Calculated properties

Li3Rh2Ga3 (R3m)
functional: DFT-r2SCAN
mean Bader basin volume (Li): 3.2 Å³
mean Bader basin volume (Rh): 23.6 Å³
mean Bader basin volume (Ga): 16.9 Å³

C11H8N2S (P2_1)
functional: r2SCAN+rVV10
mean Bader basin volume (C): 10.9 Å³
mean Bader basin volume (H): 6.4 Å³
mean Bader basin volume (N): 12.9 Å³
mean Bader basin volume (S): 26.2 Å³

PbMgIn2I6 (R3)
functional: r2SCAN+rVV10
mean Bader basin volume (Pb): 26.4 Å³
mean Bader basin volume (Mg): 6.6 Å³
mean Bader basin volume (In): 34.9 Å³
mean Bader basin volume (I): 50.6 Å³

LiBaGaSb2 (I-4m2)
functional: r2SCAN+rVV10
mean Bader basin volume (Li): 3.7 Å³
mean Bader basin volume (Ba): 29.2 Å³
mean Bader basin volume (Ga): 21.6 Å³
mean Bader basin volume (Sb): 41.7 Å³

BaB2O4 (Pbcn)
functional: DFT-r2SCAN
mean Bader basin volume (Ba): 24.5 Å³
mean Bader basin volume (B): 1.7 Å³
mean Bader basin volume (O): 17.7 Å³

Ti3WNi2 (P4/mmm)
functional: DFT-r2SCAN
mean Bader basin volume (Ti): 10.1 Å³
mean Bader basin volume (W): 21.3 Å³
mean Bader basin volume (Ni): 17.0 Å³

Ba5Ge2 (C2/c)
functional: DFT-r2SCAN
mean Bader basin volume (Ba): 38.0 Å³
mean Bader basin volume (Ge): 54.2 Å³

CsSrTiI6 (P1)
functional: r2SCAN+U+rVV10
mean Bader basin volume (Cs): 39.0 Å³
mean Bader basin volume (Sr): 22.3 Å³
mean Bader basin volume (Ti): 11.8 Å³
mean Bader basin volume (I): 49.9 Å³

La6Ru2In (C2/m)
functional: DFT-r2SCAN
mean Bader basin volume (La): 27.4 Å³
mean Bader basin volume (Ru): 27.1 Å³
mean Bader basin volume (In): 46.5 Å³

Ba3CeRu2O9 (P63/mmc)
functional: DFT-r2SCAN
mean Bader basin volume (Ba): 22.9 Å³
mean Bader basin volume (Ce): 14.9 Å³
mean Bader basin volume (Ru): 10.3 Å³
mean Bader basin volume (O): 13.0 Å³

Cd2As2PI (C2/c)
functional: r2SCAN+rVV10
mean Bader basin volume (Cd): 20.8 Å³
mean Bader basin volume (As): 24.1 Å³
mean Bader basin volume (P): 23.1 Å³
mean Bader basin volume (I): 40.4 Å³

Cs3Pb2Cl9 (P-3m1)
functional: r2SCAN+rVV10
mean Bader basin volume (Cs): 38.2 Å³
mean Bader basin volume (Pb): 19.2 Å³
mean Bader basin volume (Cl): 32.5 Å³